{"compound": "organosilica glass (SiCOH) with Si:CH3 = 3:1 (model composition Si₃₀C₁₀O₅₅H₃₀)", "system": "reaction Si-O + HBr → Si-Br + H-O of one molecule with one Si-O bond, for cleavage of one 1.62 Å bond selected for a low transition-state energy, where the attacked Si has 4 O neighbors and the departing O has 2 Si neighbors, with an Si–O–Si angle of 122°", "method": "r2SCAN+rVV10", "remark": "the glass is a bond-switching model", "ZPE correction to the energy of the reactant complex (relative to the isolated molecule and pristine glass) [eV]": 0.04}
{"compound": "reaction Al(CH3CH(CH2)CH3)3* → Al(CH3CH(CH2)CH3)2* + CH3CH(CH2)CH3* on Al-terminated θ-CuAl2(001) precovered with 1.6 hfac per nm²", "system": "1.83 nm² cell, hfac: hexafluoroacetylacetonate", "method": "harmonic transition-state theory on RPBE//rev-vdW-DF2", "remark": "the barrier may be far too high, as the top wasn't joined to the reactant; no saddle, as the path falls straight to the products; may be too fast, as any rise to the separated fragments isn't counted", "log10 of the reactive sticking coefficient at 300 °C, neglecting site blocking by the layer": -34.0}
{"compound": "first activated complex formed as H₃PO₄ splits the tin–oxygen bond of Sn(OH)₃-OSn(OH)₃ (a cluster mimicking SnO₂) in aqueous solution", "system": "6 further explicit waters, etchant at 1 mol/L, a path on which the metal first binds the new group; at this point: Sn-O forms", "method": "ωB97M-V/SMD//B3LYP-D4", "Sn-O Wiberg bond order (bond to the leaving group)": 0.48, "IAO partial charge of the central Sn [e]": 1.98, "IAO partial charge of the leaving oxygen atom [e]": -0.84, "Sn-O WBO (bond being formed)": 0.05}
{"compound": "H/Ge(111) at a coverage of one H on every top-layer Ge atom", "system": "etch step (*Ge)GeBr3 + Br2(g) → *GeBr + GeBr4(g) (Br2 breaking the last Ge-Ge back bond), supercell cross-section 1.25 nm²", "method": "RPBE//r2SCAN+rVV10", "remark": "not checked against measurements", "relative energy of the separated products (separated reactants = 0) [eV]": -1.96}
{"compound": "cubic In1 P1", "space_group": "F-43m", "system": "Te substituting for P at the P core of a 90° Shockley partial, Burgers vector 1/6⟨112⟩, line along ⟨110⟩, glide plane (111), core structure: glide set, with the double-period reconstruction, one defect per 16.7 Å of line", "method": "HSE06 on r2SCAN geometries", "remark": "the same calculation in r2SCAN missed its lab check in Si; includes the potential of a charged line, which depends on the cell", "dislocation binding energy for a Fermi level 0.55 eV above the valence band maximum, positive if attractive [eV]": -0.01, "dislocation binding energy for a Fermi level 1.35 eV above the valence band maximum, positive if attractive [eV]": 0.85}
{"compound": "4H-SiC(0001), with one OH on each top Si atom", "system": "ordered monolayer of the silanetriol C7H10O3Si (O-H* + R-Si(OH)3 → O-Si(OH)2R* + H2O, R = benzyl), 4.07 molecules per nm², 2 per cell", "method": "optB88-vdW on rev-vdW-DF2 geometries", "remark": "not checked against measurements; on the hexagonally stacked one of this polytype's two terraces; the silanes aren't cross-linked", "energy change per molecule on reaction of the gas with the uncoated surface (negative if energy is released) [eV]": -0.93}
{"compound": "trigonal N4 Si3", "space_group": "P31c", "system": "α-Si₃N₄-type structure, sheared in the [11-20] direction on (0001) planes, other five stress components relaxed", "method": "PBEsol", "remark": "the same calculation in r2SCAN missed its lab check; the indices depend on the axes' setting, which may be turned 180° about c from the usual one", "τ_ideal (true shear stress, first peak) [GPa]": 42.7}
{"compound": "amorphous oxide with a metal composition of In:Ga:Zn = 1:1:2", "system": "O atom (bonded to 1 In, 1 Ga and 1 Zn; to 2 In, 1 Ga and 1 Zn without the defect; 3.69 Å from the defect) at an O vacancy holding two H (charge 0; as two H on metals; the missing O was bonded to 2 In and 2 Zn; nearest metals Zn at 1.8 Å, In at 2.2 Å, In at 2.4 Å, Zn at 2.6 Å and Ga at 3.3 Å)", "method": "r²SCAN", "remark": "not checked against measurements; a learned potential made the glass; with the core hole its sign may differ", "O 1s binding energy shift without final-state effects, relative to the O average in the defect-free film [eV]": 0.14, "O 1s binding energy shift in the initial-state approximation, relative to the same atom without the defect [eV]": 0.02}
{"compound": "F dopant at the O site of amorphous Ga-Zn-O with cation ratio Ga:Zn = 1:2", "system": "O site originally coordinated by two Ga at 1.86 and 1.87 Å and one Zn at 2.00 Å", "method": "HSE06", "remark": "a learned potential made the glass; not checked against measurements; one site in one model", "Fermi level, counted upwards from the conduction band minimum, at which the ion takes two electrons and parts into a neutral O vacancy and a distant ion (charge +1) [eV]": 0.17}
{"compound": "aqueous conversion of [Ce(C7H3NO4)(H2O)6]⁺ (capped square antiprismatic, doublet, ligand bound by 2 carboxyl O and 1 ring N) to [Ce(C7H3NO4)(H2O)5]⁺ (dodecahedral, doublet, ligand bound by 2 carboxyl O and 1 ring N)", "system": "balanced by liquid water; ligand, in any protonation state: dipicolinate", "method": "PBE0-D3(BJ)/SMD//B3LYP-D4 with no outer waters", "remark": "not checked against measurements", "standard Gibbs free energy change at 25 °C [kJ/mol]": -2.7}
{"compound": "surface reaction Si₂H₆* + Cl* ⟶ SiH₃SiH₂* + HCl* over Si-terminated CoSi₂(111) with 9.0 nm⁻² of preadsorbed Cl", "system": "cell cross-section 1.12 nm^2", "method": "optB88-vdW//rev-vdW-DF2", "remark": "the same calculation in rev-vdW-DF2 missed its lab check on clean surfaces' barriers; the barrier may be too high, as the path starts above the reactants' lowest state; the surface itself rearranges; the layer rearranges into a higher form than its reference, and a lower one may exist; may include a further rebuilding of the surface; it binds differently on the clean surface", "difference in gas-referenced transition-state energy between the covered and clean surfaces (covered − clean) [eV]": 2.32}
{"compound": "a-InGaZnO₄ (cooling rate 270 K/ps)", "system": "O atom (neighbours Ga at 1.86 Å (which has 4 O), Zn at 2.05 Å (5 O), Ga at 2.06 Å (3 O), In at 2.36 Å (5 O); 2.63 Å from the defect) at an O vacancy (charge 0; the missing O was bonded to 2 In, 1 Ga and 1 Zn; nearest metals Ga at 1.5 Å, Zn at 2.2 Å, In at 2.3 Å, In at 2.8 Å and Ga at 3.3 Å)", "method": "r2SCAN with half a core hole", "remark": "such values missed their lab check; a learned potential made the glass", "E_onset(with defect) − E_onset(without defect) for the same atom's O K-edge absorption [eV]": -0.24, "O K-edge absorption centroid shift relative to the same atom without the defect [eV]": -0.39}
{"compound": "MgZn7Se8", "space_group": "F-43m", "system": "Hf on Mg's site, an ordered alloy", "method": "HSE06", "no-phonon line energy for hole trapping by the defect in charge state +1 [eV]": 1.82, "lattice relaxation energy for hole capture by the +1 charge state [eV]": 0.30, "average phonon energy ⟨ħω⟩ for hole trapping at a defect of charge +1 [meV]": 25, "Huang–Rhys factor (lower bound) for hole capture in the +1 charge state": 11.9, "classical activation barrier to radiationless hole capture at a centre of charge +1 [eV]": 1.91, "vertical emission energy for radiative hole capture by the +1 state [eV]": 1.52}
{"compound": "[Zn(C₅H₇NO₄)(H₂O)₄] in water", "system": "octahedral, singlet, ligand bound by 1 amine N and 1 carboxyl O; ligand, in any protonation state: L-glutamate", "method": "ωB97M-V/SMD//B3LYP-D4 with 12 explicit outer waters", "total charge on the outer waters from IAO population analysis [e]": -0.18}
{"compound": "W(110) surface, no adsorbates or surface termination groups", "system": "reaction NH3 → NH2* + H* (dissociative adsorption), periodic surface cell, 1.13 nm²", "method": "rev-vdW-DF2//r2SCAN+rVV10", "remark": "r2SCAN+rVV10 missed its lab check on barriers", "activation energy with respect to the adsorbed reactant [eV]": 0.87, "apparent barrier referenced to separated reactants [eV]": -0.34, "reverse activation energy [eV]": 1.72}
{"compound": "breaking by water, helped by NH₃, of the Si-Si bond of an edge Si(OH)₂-Si on a ten-atom silicon cage capped with H (a (100)-face cluster model of silicon), in aqueous solution", "system": "1 M etchant, 3 more waters treated explicitly, associative channel", "method": "ωB97M-V/SMD//B3LYP-D4", "remark": "this method missed its lab check", "electronic energy of the entrance-channel complex relative to the separated-reactant asymptote [kJ/mol]": -61.1, "electronic energy of TS1 (Si–O bond formation and H transfer) relative to the separated reactants [kJ/mol]": -20.5, "electronic energy of INT1 (adduct) relative to the isolated reactants [kJ/mol]": -44.7, "electronic energy of transition state 2, where the silicon–silicon bond breaks, relative to infinitely separated reactants [kJ/mol]": -41.1, "electronic energy change from the isolated reactants to the second intermediate (bond cleaved, center bearing a new group) [kJ/mol]": -73.9, "electronic energy change from the separated reactants to transition state 3 (hydrogen transfer) [kJ/mol]": -41.1}
{"compound": "aqueous-phase [Ti(C₆H₆O₇)(OH)(H₂O)₂]+", "system": "distorted octahedral, singlet, ligand bound by 1 alcohol O and 2 carboxyl O, protonated at carboxyl O ×2; ligand, in any protonation state: citrate", "method": "B3LYP-D4/C-PCM with no outer waters", "r(O–H) for the most positive H [Å]": 0.972, "ZPE correction [kJ/mol]": 507.0, "titanium coordination number (CN)": 6}
{"compound": "bare anatase TiO2(101)", "system": "ordered monolayer of the carboxylic acid C7H5F9O2 (R-COOH → RCOO* + H*, R = 1H,1H,2H,2H-perfluorohexyl, H* on a surface anion), 2.07 molecules per nm², 2 per cell", "method": "r2SCAN+rVV10 on rev-vdW-DF2 geometries", "remark": "not checked against measurements", "energy change per molecule on reaction of the gas with the uncoated surface (negative if energy is released) [eV]": -2.00}
{"compound": "zinc-blende GaP", "space_group": "F-43m", "system": "V_Ga defect, net magnetization 2 μB (q = -1), 1 μB (q = -2)", "method": "HISS", "remark": "the carrier changes its orbital on the way; such barriers missed their lab check, and real ones can be far lower", "Marcus-theory energy barrier to electron capture, initial charge -1 [eV]": 1.00, "non-radiative hole-capture barrier by Marcus theory, starting from charge state -2 [eV]": 0.44}
{"compound": "F-doped 2H-MoS₂ (P63/mmc) with 1% of S sites substituted (3.7×10²⁰ cm⁻³)", "system": "bulk van der Waals crystal, ordered neutral dopants, lattice fixed at undoped-host r2SCAN+rVV10 values, m (Cs) site, without spin-orbit coupling", "method": "r2SCAN on r2SCAN+rVV10 geometries", "remark": "not checked against measurements; another form is close in energy, and other methods may prefer it", "magnetic moment per dopant atom [μ_B]": 1, "magnetisation projected onto the F atom [μ_B]": 0.05, "magnetic moment on the nearest neighbors of F [μ_B]": 0.83}
{"compound": "cubic Ni", "space_group": "Fm-3m", "system": "open step edge parallel to [11-2] between (111) terraces, non-reconstructed (243) vicinal slab, 1 ML step height, 7.3 Å terrace width", "method": "r2SCAN+rVV10 on rescaled PBEsol geometries", "remark": "this method missed its lab check", "step formation energy E_step per unit cell along the step [meV]": 885, "ledge energy per unit length [meV/Å]": 208.2}
{"compound": "hexagonal Ru", "space_group": "P6₃/mmc", "system": "suspended (11-20)-oriented film, 0.68 nm in thickness,, 5 layers of atoms, upper face decorated with ordered oxygen adatoms at an areal density of 5 nm⁻²", "method": "r²SCAN", "remark": "not checked against measurements; magnetic here, unlike the bulk, perhaps spuriously", "surface binding energy per adsorbed O atom with respect to ½ O₂ (negative if favourable, not ZPE-corrected) [eV]": -2.60}
{"compound": "amorphous Si₅₂N₅₆H₁₆ (a model of Si-rich SiN:H at 13 at.% H concentration)", "system": "one H2 molecule, at one cell's bottleneck, in a ring of 7 Si and 6 N atoms, centred 1.87 Å from the nearest atom of the undisturbed glass, closest contact H to Si 1.97 Å", "method": "r2SCAN+rVV10", "remark": "not checked against measurements; the glass is a bond-switching model", "gas permeation barrier, taken as the maximum insertion energy along the easiest path through the glass with respect to the free gas [eV]": 1.59, "overall diffusion barrier along the optimal minimum-energy path (MEP) through the glass, referenced to the lowest-energy site [eV]": 1.57, "zero-point vibrational energy correction to the permeation barrier height [eV]": 0.15}
{"compound": "added Pt atom in a-Ru₈₀P₂₀", "system": "initial guess: largest voids, structure relaxed, mean across sites", "method": "PBEsol on r2SCAN geometries", "remark": "the same calculation in r2SCAN missed its lab check; a learned potential made the glass; single hops understate the barrier to diffusion", "lowest single-hop migration barrier [eV]": 1.31}